First-principles data

a (11-20)-oriented Al2WTi3C2 surface (P3m1, trigonal) (4.5 Å thick film) was studied in MACE-MPA-0 (machine-learned potential), where its specific surface energy equals 2.44 J/m².
Within r²SCAN+D4, a (100)-oriented ZnCdSSe surface (Pmn2_1, orthorhombic) (8.1 Å thick film) is found to have a specific surface energy of 0.48 J/m².
Within DFT-HSE06, a (11-20)-oriented AgIrLa2 surface (R-3m, rhombohedral) (4.2 Å thick film) (remark: doubtful: it includes the strain energy of another functional's geometry) is found to have a specific surface energy of 0.84 J/m².
Within DFT-HSE06, a (11-20)-oriented InTi2N surface (R3m, rhombohedral) (7.6 Å thick film) (remark: doubtful: it includes the strain energy of another functional's geometry) is found to have a specific surface energy of 1.86 J/m².